HSE06 run on Ni5GaP (space group P4/mmm), +2% biaxial strain in the (100) plane finished: computed E_gap = 0.0 eV
r2SCAN+D3(BJ) run on antimony selenide iodide (space group Pnma), +2.25% equibiaxial strain in (001), other strain components zero finished: computed E_gap = 1.6 eV; vs experimental value: unstrained SbSeI (Pnma): band gap = 1.66 eV (indirect)
DD-RSH-CAM run on RbBrF2 (space group R-3m) finished: computed E_gap = 7.8 eV
HSE06 run on BaGeAs2O8 (space group C2/m), +1.6% (001) biaxial strain finished: computed E_gap = 4.8 eV
PBEsol run on KAlSe2 (space group I4/mcm), -2.4% (001) biaxial strain finished: computed E_gap = 2.8 eV
HSE06 run on ordered Sr0.5Ca0.5CuAs (space group P-3m1), +0.75% axial strain in the [0001] direction finished: computed E_gap = 0.5 eV
PBEsol+DMFT run on Ag4Co3IrTe8 (space group R-3m) finished: computed E_gap = 0.0 eV
HSE06 run on Sn6C5Si5 (space group P3m1) finished: computed E_gap = 0.0 eV